Computed values

triclinic MnFeH₄ (space group P1)
functional: r²SCAN
highest magnetic moment on any atom: 3.69 μB
Js: 0.09 T
energy gain of the FM state over the most stable alternative spin configuration: -140 meV per magnetic atom